Simulation summary

Sb3Se2 in #166, under biaxial strain of -2.4% in the (0001) plane by GAM -> density of states within about 0.2 eV of the Fermi level 0.755 states/eV per atom, mean in-plane stress, positive in tension -1.133 GPa
TaRu2Al in #119 by PBEsol+SOC -> density of states within about 0.2 eV of the Fermi level 0.552 states/eV per atom
Ba2CuAg in R3m by DFT (r2SCAN) -> density of states within about 0.2 eV of the Fermi level 0.683 states/eV per atom, mean Fermi velocity 3.678 10⁵ m/s, Drude plasma energy (mean over directions) 2.654 eV, Drude plasma energy (in the basal plane) 2.619 eV, Drude plasma energy (along c) 2.722 eV, resistivity times mean free path, ρλ (mean over directions) 36.72 10⁻¹⁶ Ω m²
BaInGe in #156 by DFT-PBEsol -> density of states within about 0.2 eV of the Fermi level 0.479 states/eV per atom, mean Fermi velocity 5.239 10⁵ m/s, Drude plasma energy (mean over directions) 3.393 eV, Drude plasma energy (in the basal plane) 3.438 eV, Drude plasma energy (along c) 3.300 eV, resistivity times mean free path, ρλ (mean over directions) 23.72 10⁻¹⁶ Ω m²
ordered Ta0.5Nb0.5Mo3 in #123 by r2SCAN+SOC -> density of states within about 0.2 eV of the Fermi level 0.463 states/eV per atom
BaTiAs2 in #194 by LDA (VWN) -> density of states within about 0.2 eV of the Fermi level 0.309 states/eV per atom
PdPtBr6 in #148 by SG4 -> density of states within about 0.2 eV of the Fermi level 0.729 states/eV per atom
WNi3In2 in P4/mmm by DFT-PBEsol -> density of states within about 0.2 eV of the Fermi level 0.688 states/eV per atom
B2 CoAl in #221, under +2.4% shear between [110] and [001] by GW (G0W0@PBEsol) -> density of states within about 0.2 eV of the Fermi level 0.416 states/eV per atom, mean Fermi velocity 2.536 10⁵ m/s
Mg2GaSi in #38 by DFT-PBEsol -> density of states within about 0.2 eV of the Fermi level 0.230 states/eV per atom, mean Fermi velocity 8.178 10⁵ m/s, shear modulus (Hill average) 29.23 GPa, Young's modulus (Hill average) 75.45 GPa, Poisson's ratio (Hill average) 0.290, longitudinal speed of sound in a polycrystal 5.571 km/s
Zr3NiN in #63 by hybrid DFT (HSE06) -> density of states within about 0.2 eV of the Fermi level 0.368 states/eV per atom
D022 VNi3 in #139, uniaxial [001] strain of -0.8% by DFT-PBEsol -> density of states within about 0.2 eV of the Fermi level 0.652 states/eV per atom, mean Fermi velocity 2.744 10⁵ m/s, energy relative to the unstrained cell 0.461 meV/atom, uniaxial stress, positive in tension -1.813 GPa